First-principles data

VCu3 (P63/mmc) by r2SCAN (remark: not the ground state) -> net moment 0.6 μB/atom